With B2GP-PLYP-D3(BJ)//ωB97X-D3(BJ), we obtain for the gas-phase ion-pair formation e⁻ + TiF2Cl2 → TiF2Cl⁺ + Cl⁻ + e⁻ (remark: not checked against measurements) an Eth (thermochemical, 0 K) of 9.68 eV.
With ωB97M-V//ωB97X-D3(BJ), we obtain for the gas-phase dissociative electron attachment e⁻ + Sn(iPr)(NMe2) → Sn(NMe2) + iPr⁻ (remark: not checked against measurements) an Eth (thermochemical, 0 K) of 2.36 eV.
With CCSD(T)//ωB97X-D3(BJ), we obtain for the gas-phase electron-impact dissociative ionization CF3CH2CH3 + e⁻ → CH3⁺ + CF3CH2 + 2e⁻ (parent molecule: 1,1,1-trifluoropropane) an Eth (thermochemical, 0 K) of 13.78 eV.
With r2SCAN-D4//ωB97X-D3(BJ), we obtain for the dissociative attachment process e + MoH2Cl2 → H⁻ + MoHCl2 in the gas phase (remark: not checked against measurements) an Eth (thermochemical, 0 K) of 1.89 eV.
Calculations on the SiH2Br⁺ + Br + 2e⁻ channel in electron ionization of gaseous SiH2Br2 with PBE0-D3(BJ)//ωB97X-D3(BJ) (remark: not checked against measurements) yield an Eth (thermochemical, 0 K) of 11.75 eV.
With ωB97M-V//ωB97X-D3(BJ), we obtain for the gas-phase ion-pair formation e⁻ + EtCpH → C7H9⁺ (SMILES C[CH]C1=CC=CC1) + H⁻ + e⁻ (parent molecule: 1-ethylcyclopentadiene) (remark: not checked against measurements) an Eth (thermochemical, 0 K) of 9.11 eV.
Calculations on the HNC⁺ + H + 2e⁻ channel in electron ionization of gaseous HCNH (parent molecule: iminomethyl radical) with CCSD(T)//ωB97X-D3(BJ) (remark: not checked against measurements) yield an Eth (thermochemical, 0 K) of 13.36 eV.
With ωB97M-V//ωB97X-D3(BJ), we obtain for the gas-phase ion-pair formation e⁻ + Ir(CO)(NH3) → Ir(NH3)⁻ (as loosely held pieces) + CO⁺ + e⁻ (remark: not checked against measurements) an Eth (thermochemical, 0 K) of 16.77 eV.
With PBE0-D3(BJ)//ωB97X-D3(BJ), we obtain for the polar dissociation of an isolated AlCl3(OH2) molecule to AlCl2(OH2)⁺ and Cl⁻ by electron impact (remark: not checked against measurements) an Eth (thermochemical, 0 K) of 7.99 eV.
Calculations on the gas-phase dissociative ionization e⁻ + Co(C2Me2)(CO)(NO) → Co(CO)(NO) + MeC≡CMe⁺ + 2 e⁻ (C2Me2: 2-butyne) with ωB97M-V//ωB97X-D3(BJ) (remark: not checked against measurements; spin-contaminated) yield an Eth (thermochemical, 0 K) of 10.76 eV.
With PBE0-D3(BJ)//ωB97X-D3(BJ), we obtain for the gas-phase dissociative ionization e⁻ + SiMe3(NCO) → SiMe3⁺ + NCO + 2 e⁻ (remark: not checked against measurements) an Eth (thermochemical, 0 K) of 11.48 eV.
With B2GP-PLYP-D3(BJ)//ωB97X-D3(BJ), we obtain for the gas-phase dissociative ionization e⁻ + H2S2 → SH⁺ + SH + 2 e⁻ (parent molecule: disulfane) (remark: not checked against measurements) an Eth (thermochemical, 0 K) of 12.85 eV.
Calculations on the gas-phase ion-pair formation e⁻ + GeMe2Cl2 → GeMeCl2⁻ + CH3⁺ + e⁻ with ωB97M-V//ωB97X-D3(BJ) (remark: not checked against measurements) yield an Eth (thermochemical, 0 K) of 10.19 eV.
With B2GP-PLYP-D3(BJ)//ωB97X-D3(BJ), we obtain for the polar dissociation of an isolated SbH2F molecule to SbH2⁺ and F⁻ by electron impact (remark: not checked against measurements) an Eth (thermochemical, 0 K) of 9.55 eV.
With CCSD(T)//ωB97X-D3(BJ), we obtain for SiF3⁻ formation through loss of neutral NH2 in DEA to gaseous SiF3(NH2) (remark: not checked against measurements) an Eth (thermochemical, 0 K) of 2.73 eV.
Calculations on the reaction HfH3Cl(g) + e⁻ → HfH2Cl⁻(g) + H(g) with PBE0-D3(BJ)//ωB97X-D3(BJ) (remark: not checked against measurements) yield an Eth (thermochemical, 0 K) of 2.46 eV.
With ωB97M-V//ωB97X-D3(BJ), we obtain for the gas-phase ion-pair formation e⁻ + GeMe2(tBu) → GeMe2⁻ + tBu⁺ + e⁻ (remark: not checked against measurements) an Eth (thermochemical, 0 K) of 7.80 eV.
With r2SCAN-D4//ωB97X-D3(BJ), we obtain for the gas-phase dissociative ionization e⁻ + BMe(OMe) → BMe + OCH3⁺ (rearranged) + 2 e⁻ (remark: not checked against measurements) an Eth (thermochemical, 0 K) of 12.31 eV.
With CCSD(T)//ωB97X-D3(BJ), we obtain for the gas-phase EI fragmentation pathway CF3Br + e⁻ → CF2Br + F⁺ + 2e⁻ an Eth (thermochemical, 0 K) of 22.52 eV.
Calculations on the gas-phase dissociative electron attachment e⁻ + SiH3CH2SiH2Me → CH3SiH2CH2SiH2⁻ + H (parent molecule: 1,3-disilabutane) with B2GP-PLYP-D3(BJ)//ωB97X-D3(BJ) (remark: not checked against measurements) yield an Eth (thermochemical, 0 K) of 2.54 eV.
With r2SCAN-D4//ωB97X-D3(BJ), we obtain for the Si(SiH3)2⁺ + H + 2e⁻ channel in electron ionization of gaseous SiH(SiH3)2 (remark: not checked against measurements) an Eth (thermochemical, 0 K) of 10.98 eV.
With CCSD(T)//ωB97X-D3(BJ), we obtain for GaH2⁻ formation through loss of neutral PH3 in DEA to gaseous GaH2(PH3) (remark: not checked against measurements) an Eth (thermochemical, 0 K) of -0.74 eV.
Calculations on the reaction ZnF(OH)(g) + e⁻ → Zn(OH)⁻(g) + F(g) with PBE0-D3(BJ)//ωB97X-D3(BJ) (remark: not checked against measurements) yield an Eth (thermochemical, 0 K) of 3.62 eV.
With ωB97M-V//ωB97X-D3(BJ), we obtain for the gas-phase ion-pair formation e⁻ + InMe → In⁺ + CH3⁻ + e⁻ (remark: not checked against measurements) an Eth (thermochemical, 0 K) of 7.93 eV.
Calculations on the gas-phase dissociative ionization e⁻ + ScH2(OH) → ScH(OH) + H⁺ + 2 e⁻ with B2GP-PLYP-D3(BJ)//ωB97X-D3(BJ) (remark: not checked against measurements) yield an Eth (thermochemical, 0 K) of 16.60 eV.
With PBE0-D3(BJ)//ωB97X-D3(BJ), we obtain for the gas-phase dissociative electron attachment e⁻ + SnMe2Cl2 → SnMe2Cl + Cl⁻ (remark: not checked against measurements) an Eth (thermochemical, 0 K) of 0.48 eV.
Calculations on the dissociative attachment process e + SiHFCl → Cl⁻ + SiHF in the gas phase with CCSD(T)//ωB97X-D3(BJ) (remark: not checked against measurements) yield an Eth (thermochemical, 0 K) of -0.20 eV.
Calculations on the gas-phase dissociative ionization e⁻ + TiCl(OH)3 → Ti(OH)3 + Cl⁺ + 2 e⁻ with CCSD(T)//ωB97X-D3(BJ) (remark: not checked against measurements; some of this molecule's thresholds have a large triples correction) yield an Eth (thermochemical, 0 K) of 17.15 eV.
With ωB97M-V//ωB97X-D3(BJ), we obtain for the dissociative attachment process e + YCl2Br → Br⁻ + YCl2 in the gas phase (remark: not checked against measurements) an Eth (thermochemical, 0 K) of 1.38 eV.
Calculations on the gas-phase ion-pair formation e⁻ + Ru(allyl)Cl(CO) → Ru(allyl)(CO)⁺ + Cl⁻ + e⁻ with B2GP-PLYP-D3(BJ)//ωB97X-D3(BJ) (remark: not checked against measurements) yield an Eth (thermochemical, 0 K) of 7.57 eV.
Calculations on the dissociative attachment process e + HfF2 → F⁻ + HfF in the gas phase with r2SCAN-D4//ωB97X-D3(BJ) (remark: not checked against measurements; the spin-orbit correction may lower a closed shell slightly too much) yield an Eth (thermochemical, 0 K) of 3.57 eV.
With B2GP-PLYP-D3(BJ)//ωB97X-D3(BJ), we obtain for the gas-phase dissociative ionization e⁻ + ZnCp → Zn⁺ + Cp + 2 e⁻ (remark: not checked against measurements) an Eth (thermochemical, 0 K) of 10.02 eV.